DFT results

fcc Cu symmetric tilt Σ5 (210)/[001] GB with In solute, substituting for Cu 1.7 Å from the boundary plane, one solute atom per 0.86 nm² by r2SCAN meta-GGA (remark: this method missed its lab check) -> segregation energy ΔE$_{seg}$ from a bulk Cu substitutional site (negative if bound) -0.56 eV
P at the coincidence interface of Cu(111) with Si-terminated 3C-SiC(111), one solute atom per 0.72 nm², matched at 13:9 surface cells, rotated by 13.9°, SiC strained by -1.4% and -1.4% by r2SCAN meta-GGA (remark: not checked against measurements; an idealized interface, with no sites tried inside the SiC) -> min E$_{seg}$ vs. substitutional solute in bulk Cu (E$_{seg}$ < 0: segregation favored) -0.94 eV
Al-segregated Cu(111)/Ti(0001) coincidence interface, substituting on the most compressed Cu site, one solute atom per 0.66 nm², matched at 4:3 surface cells, rotated by 30°, Ti strained by -0.6% and -0.6% by r2SCAN meta-GGA (remark: not checked against measurements; an idealized interface, with no sites tried inside the Ti) -> segregation energy ΔE$_{seg}$ from a bulk Cu substitutional site (negative if bound) 0.00 eV
aluminum at the coincidence-lattice interface of copper (111) with the nitrogen-terminated (111) face of TiN, one solute atom per 0.66 nm², matched at 4:3 surface cells, rotated by 30°, TiN strained by -2.4% and -2.4% by r2SCAN meta-GGA (remark: not checked against measurements; an idealized interface, with no sites tried inside the TiN) -> min E$_{seg}$ vs. substitutional solute in bulk Cu (E$_{seg}$ < 0: segregation favored) -0.50 eV
Cl at the Cu/α-Al$_2$O$_3$ coincidence phase boundary, (111) plane of Cu against the Al-terminated (0001) plane of α-Al$_2$O$_3$, one solute atom per 0.72 nm², matched at 13:4 surface cells, rotated by 13.9°, Al2O3 strained by -4.2% and -4.2% by DFT (PBEsol) (remark: not checked against measurements; an idealized interface, with no sites tried inside the Al2O3; the cell's two interfaces act on each other across the thin layer) -> min E$_{seg}$ vs. substitutional solute in bulk Cu (E$_{seg}$ < 0: segregation favored) -1.55 eV
tin at the coincidence-lattice interface between Cu(111) and the Al-terminated (0001) face of wurtzite-structure AlN, substituting for Cu 3.2 Å from the interface plane, one solute atom per 0.72 nm², matched at 13:9 surface cells, rotated by 13.9°, AlN strained by -2.2% and -2.2% by r2SCAN meta-GGA (remark: not checked against measurements; an idealized interface, with no sites tried inside the AlN) -> segregation energy ΔE$_{seg}$ from a bulk Cu substitutional site (negative if bound) -0.11 eV
Sn at the Cu(111)/α-quartz SiO$_2$(0001) coincidence interface with O-terminated SiO$_2$, one solute atom per 0.66 nm², matched at 4:1 surface cells, rotated by 0°, SiO2 strained by 2.8% and 2.8% by r2SCAN meta-GGA (remark: not checked against measurements; an idealized interface, with no sites tried inside the SiO2) -> min E$_{seg}$ vs. substitutional solute in bulk Cu (E$_{seg}$ < 0: segregation favored) -0.54 eV
Bi segregant at the N-terminated Cu(111)/WC-type TaN(0001) coincidence interface, substituting for Cu 0.8 Å from the interface plane, one solute atom per 0.66 nm², matched at 4:3 surface cells, rotated by 30°, TaN strained by -0.6% and -0.6% by r2SCAN meta-GGA (remark: not checked against measurements; an idealized interface, with no sites tried inside the TaN) -> segregation energy ΔE$_{seg}$ from a bulk Cu substitutional site (negative if bound) 0.79 eV